DFT results

LaPt4B in P6/mmm; GGA-PBE; net moment: 0.00 μB/atom
Fe6ZnInH2 in P-6m2; r²SCAN; net moment: 1.54 μB/atom